Calculations on Ti4ZnSi7 (I-4m2) with r²SCAN yield a PDOS(E_F) of titanium 3d orbitals per eV per atom of Ti of 0.83, a PDOS(E_F) of zinc 3d orbitals per eV per atom of Zn of 0.025 and a PDOS(E_F) of silicon 3p orbitals per eV per atom of Si of 0.11. With r²SCAN, we obtain for Mn₂VTa (Pmma) a PDOS(E_F) of tantalum 5d orbitals per eV per atom of Ta of 0.32, a PDOS(E_F) of vanadium 3d orbitals per eV per atom of V of 0.37 and a PDOS(E_F) of manganese 3d orbitals per eV per atom of Mn of 0.54. With r²SCAN, we obtain for Ni₂₁V₂B₆ (Fm3̄m) a PDOS(E_F) of vanadium 3d orbitals per eV per atom of V of 1.52, a PDOS(E_F) of nickel 3d orbitals per eV per atom of Ni of 0.73 and a PDOS(E_F) of boron 2p orbitals per eV per atom of B of 0.21. With r²SCAN, we obtain for Cu₂RhCa₂ (Immm) a PDOS(E_F) of calcium 3d orbitals per eV per atom of Ca of 0.26, a PDOS(E_F) of rhodium 4d orbitals per eV per atom of Rh of 0.56 and a PDOS(E_F) of copper 3d orbitals per eV per atom of Cu of 0.11. Calculations on Pt₃Pd₂Fe (Cmmm) with r²SCAN yield a PDOS(E_F) of iron 3d orbitals per eV per atom of Fe of 0.35, a PDOS(E_F) of palladium 4d orbitals per eV per atom of Pd of 0.64 and a PDOS(E_F) of platinum 5d orbitals per eV per atom of Pt of 0.57. With r²SCAN, we obtain for RuCa₂LiO₆ (P2₁/c) a PDOS(E_F) of calcium 3d orbitals per eV per atom of Ca of 0.057, a PDOS(E_F) of ruthenium 4d orbitals per eV per atom of Ru of 1.50 and a PDOS(E_F) of oxygen 2p orbitals per eV per atom of O of 0.35. With r²SCAN, we obtain for PdNi₃Ti₃As₄ (Pm) a PDOS(E_F) of titanium 3d orbitals per eV per atom of Ti of 0.45, a PDOS(E_F) of nickel 3d orbitals per eV per atom of Ni of 0.18, a PDOS(E_F) of palladium 4d orbitals per eV per atom of Pd of 0.087, a PDOS(E_F) of arsenic 4s orbitals per eV per atom of As of 0.005 and a PDOS(E_F) of arsenic 4p orbitals per eV per atom of As of 0.067. With r2SCAN+rVV10, we obtain for La7Bi2SbN2 (I4/mmm) a PDOS(E_F) of lanthanum 5d orbitals per eV per atom of La of 1.08, a PDOS(E_F) of lanthanum 4f orbitals per eV per atom of La of 0.14, a PDOS(E_F) of bismuth 6s orbitals per eV per atom of Bi of 0.006, a PDOS(E_F) of bismuth 6p orbitals per eV per atom of Bi of 0.12, a PDOS(E_F) of antimony 5s orbitals per eV per atom of Sb of 0.009 and a PDOS(E_F) of antimony 5p orbitals per eV per atom of Sb of 0.15. With r²SCAN, we obtain for NiPd6Zn5 (Cmmm) a PDOS(E_F) of nickel 3d orbitals per eV per atom of Ni of 1.28, a PDOS(E_F) of palladium 4d orbitals per eV per atom of Pd of 0.14 and a PDOS(E_F) of zinc 3d orbitals per eV per atom of Zn of 0.007. With r²SCAN, we obtain for Al₄PtLa (Cmcm) a PDOS(E_F) of lanthanum 5d orbitals per eV per atom of La of 0.47, a PDOS(E_F) of lanthanum 4f orbitals per eV per atom of La of 0.11, a PDOS(E_F) of platinum 5d orbitals per eV per atom of Pt of 0.14 and a PDOS(E_F) of aluminum 3p orbitals per eV per atom of Al of 0.24. With r2SCAN+rVV10, we obtain for GaLa₄TeSe₂ (P2/m) a PDOS(E_F) of lanthanum 5d orbitals per eV per atom of La of 0.70, a PDOS(E_F) of lanthanum 4f orbitals per eV per atom of La of 0.13, a PDOS(E_F) of gallium 4s orbitals per eV per atom of Ga of 0.003, a PDOS(E_F) of gallium 4p orbitals per eV per atom of Ga of 0.72, a PDOS(E_F) of tellurium 5s orbitals per eV per atom of Te of 0.002 and a PDOS(E_F) of tellurium 5p orbitals per eV per atom of Te of 0.064. Calculations on ordered CaGe₀.₅Si₀.₅ (P2₁/m) with r²SCAN yield a PDOS(E_F) of calcium 3d orbitals per eV per atom of Ca of 0.40, a PDOS(E_F) of germanium 4s orbitals per eV per atom of Ge of 0.030, a PDOS(E_F) of germanium 4p orbitals per eV per atom of Ge of 0.20 and a PDOS(E_F) of silicon 3p orbitals per eV per atom of Si of 0.21.